First-principles data

low-density a-InGaZnO4 (ρ = 5.53 g/cm³), In atom (neighbours O at 2.02, 2.11, 2.12, 2.13 and 2.21 Å; nearest metal Ga at 3.01 Å; 2.69 Å from the defect) at interstitial H (charge 0; as H on metal; nearest metals In at 2.1 Å, In at 2.7 Å, In at 2.8 Å, Zn at 3.0 Å and In at 3.4 Å)
functional: DFT-r2SCAN
remark: a learned potential made the glass; this method's Ga and In couplings were 30 to 70% too small in two measured radicals; the isotropic part lacks core polarization; this form is never the stable one in HSE06
isotropic ¹¹⁵In hyperfine coupling: -104 MHz
principal ¹¹⁵In hyperfine value (smallest in size): -101 MHz
principal ¹¹⁵In hyperfine value (middle in size): -102 MHz
principal ¹¹⁵In hyperfine value (largest in size): -108 MHz